First-principles data

When tetragonal GaSiO3 (#88) is calculated with DFT-r2SCAN, the density is 3.07 g/cm³, the energy above competing phases is 133 meV/atom and the cohesive energy is 5.59 eV/atom. When zinc-blende InAs (F-43m) is calculated with r2SCAN+rVV10, the density is 5.60 g/cm³, the energy above competing phases is -274 meV/atom and the cohesive energy is 3.21 eV/atom. In the lab, it shows a density of 5.71 g/cm³ (sphalerite) and a cohesive energy of 130 kcal/mol, or 2.82 eV per atom. We ran DFT-PBEsol on Cr5B3 (I4/mcm) and found that its density is 6.80 g/cm³, its energy above competing phases is -4 meV/atom and its states at Fermi level is 0.75 per eV per atom. We ran DFT-r2SCAN on Ti4Ta2C5 (C2/m) and found that its density is 8.09 g/cm³, its energy above competing phases is -25 meV/atom, its cohesive energy is 7.57 eV/atom and its states at Fermi level is 0.32 per eV per atom. We ran DFT-r2SCAN on monoclinic Na5IO6 (#12) and found that its density is 3.83 g/cm³, its energy above competing phases is -195 meV/atom and its cohesive energy is 3.44 eV/atom. When cubic La4Ge3 (#220) is calculated with r2SCAN+rVV10, the density is 6.28 g/cm³, the energy above competing phases is -47 meV/atom, the cohesive energy is 5.13 eV/atom and the states at Fermi level is 0.03 per eV per atom. We ran r2SCAN+U on orthorhombic MnCeBa2O5 (#74) and found that its density is 5.87 g/cm³ and its energy above competing phases is 12 meV/atom. We ran DFT-r2SCAN on orthorhombic NiTiP (#62) and found that its density is 6.19 g/cm³, its energy above competing phases is -111 meV/atom, its cohesive energy is 5.37 eV/atom and its states at Fermi level is 0.62 per eV per atom. When half-Heusler NiYSb is calculated with DFT-r2SCAN, the density is 7.05 g/cm³, the energy above competing phases is -57 meV/atom and the cohesive energy is 4.76 eV/atom. We ran DFT-r2SCAN on α-V2Zn3O8 and found that its density is 4.91 g/cm³, its energy above competing phases is 0 meV/atom and its cohesive energy is 4.96 eV/atom. As measured, it has a density of 5 g/cm³. We ran DFT-r2SCAN on trigonal CdLiNaO2 (#156) and found that its density is 4.69 g/cm³, its energy above competing phases is 20 meV/atom and its cohesive energy is 3.38 eV/atom. We ran DFT-r2SCAN on tetragonal InCd2CuSe4 (#121) and found that its density is 5.60 g/cm³, its energy above competing phases is 9 meV/atom and its cohesive energy is 2.97 eV/atom. When tetragonal AgLi2AsS4 (#121) is calculated with DFT-r2SCAN, the density is 3.24 g/cm³, the energy above competing phases is -2 meV/atom and the cohesive energy is 3.28 eV/atom. When orthorhombic ZnCoMg (#74) is calculated with DFT-r2SCAN, the density is 5.70 g/cm³, the energy above competing phases is -2 meV/atom, the cohesive energy is 2.72 eV/atom and the states at Fermi level is 0.36 per eV per atom. We ran r2SCAN+U on orthorhombic V4Y3GdO16 (#21) and found that its density is 4.55 g/cm³ and its energy above competing phases is 1 meV/atom. When monoclinic SrLiB3S6 (#9) is calculated with r2SCAN+rVV10, the density is 2.36 g/cm³, the energy above competing phases is 8 meV/atom and the cohesive energy is 4.74 eV/atom. We ran DFT-r2SCAN on hexagonal Al2Be3Si6O18 (#192) and found that its density is 2.63 g/cm³, its energy above competing phases is -5 meV/atom and its cohesive energy is 6.44 eV/atom. When it is measured, the density is 2.7 g/cm³ (beryl). When orthorhombic Ni2Pr3BaO8 (#38) is calculated with r2SCAN+U, the density is 7.14 g/cm³ and the energy above competing phases is 6 meV/atom. We ran OFR2 on rock-salt TiC (Fm-3m) and found that its density is 4.94 g/cm³ and its states at Fermi level is 0.13 per eV per atom. As measured, TiC (Fm-3m) has a density of 4.92 g/cm³ (298 K). When Na2Cu5Si4O14 (P-1) is calculated with r2SCAN+U, the density is 3.94 g/cm³ and the energy above competing phases is 13 meV/atom. When monoclinic OsYSr2O6 (#14) is calculated with DFT-r2SCAN, the density is 6.63 g/cm³, the energy above competing phases is -58 meV/atom and the cohesive energy is 6.04 eV/atom. We ran r2SCAN+rVV10 on Ag2SnSe2S (Cmc21) and found that its density is 5.58 g/cm³, its energy above competing phases is 39 meV/atom and its cohesive energy is 3.31 eV/atom. We ran revTPSS on cubic HgPt4Ac (#216) and found that its density is 17.56 g/cm³ and its states at Fermi level is 0.30 per eV per atom. We ran DFT-r2SCAN on Co2GaAl (Fm-3m) and found that its density is 7.74 g/cm³, its energy above competing phases is 2 meV/atom, its cohesive energy is 4.33 eV/atom and its states at Fermi level is 0.21 per eV per atom.